Calculated properties

W3ZnK4O12 (space group P-1, triclinic) was studied in DFT (r2SCAN), where its O 2p electron count per atom (filled states) equals 4.9 and its mean energy of the filled oxygen 2p states measured from the valence band edge equals -1.84 eV.

TiRh4 (space group I4/m) was studied in DFT (r2SCAN), where its volume-normalized absorption cross section of a small nanosphere in water (400–700 nm) equals 6.6 μm²/μm³ and its volume-normalized absorption cross section of a small nanosphere in water (700–1350 nm) equals 2.0 μm²/μm³.

Mg3Y2 (space group P4/mmm, tetragonal) was studied in DFT (r2SCAN), where its Y 4d electron count per atom (filled states) equals 2.5 and its DOS-weighted average of E − E_F over occupied Y 4d states equals -1.11 eV.

CuAs2O6 (space group C2/c) was studied in r²SCAN+U, where its T_N equals 11 K, its mean-field critical temperature equals 26 K, its paramagnetic Curie temperature θ_p equals -27 K, its magnon band width equals 14 meV, its spin-wave velocity v_sw (maximum) equals 5.2 km s⁻¹ and its lowest magnon velocity equals 3.0 km s⁻¹.

CuPd2Ca4 (space group Cm, monoclinic) was studied in DFT (r2SCAN), where its electronic density of states at the Fermi level N(E_F) equals 0.38 per eV per atom.

C16H18Cl2N4 (space group P-1) was studied in r²SCAN+rVV10, where its C 2p electron count per atom (filled states) equals 2.8, its mean energy of the filled carbon 2p states measured from the valence band edge equals -5.37 eV, its H 1s electron count per atom (filled states) equals 0.7, its mean energy of the filled hydrogen 1s states measured from the valence band edge equals -5.65 eV, its N 2p electron count per atom (filled states) equals 3.5 and its mean energy of the filled nitrogen 2p states measured from the valence band edge equals -3.88 eV.

Within hybrid DFT (HSE06), C7H11LaN10O6 (space group I212121, orthorhombic) is found to have a calculated E_g (direct) of 4.70 eV and a calculated electronic band gap E_g with SOC included of 4.70 eV.

Within DFT (r2SCAN), IrRhSr (space group Imma, orthorhombic) is found to have a distance between nearest iridium atoms of 2.64 Å, a Rh–Ir nearest-neighbor distance of 2.73 Å and a Sr–Rh nearest-neighbor distance of 3.14 Å.

Within DFT (r2SCAN), Ir9YLa2 (space group R-3m, rhombohedral) is found to have an electronic density of states at the Fermi level N(E_F) of 0.80 per eV per atom.

Within r²SCAN+rVV10, Ni2FeTe3 (space group P21/m) is found to have an average QTAIM atomic volume of Ni of 12.6 Å³, an average QTAIM atomic volume of Fe of 11.8 Å³ and an average QTAIM atomic volume of Te of 30.0 Å³.

Within r²SCAN+rVV10 shifted to the HSE06 gap, ReCsCl4 (space group Ama2, orthorhombic) is found to have a refractive index at 589 nm for light polarized along a of 1.63, a refractive index n along [010] at λ = 589 nm of 1.67 and a n_c(589 nm) of 2.15.

Within DFT (r2SCAN), AuAg4Ca5 (space group P4/mmm, tetragonal) is found to have a Ca–Au nearest-neighbor distance of 3.13 Å and a Ca–Ag nearest-neighbor distance of 3.18 Å.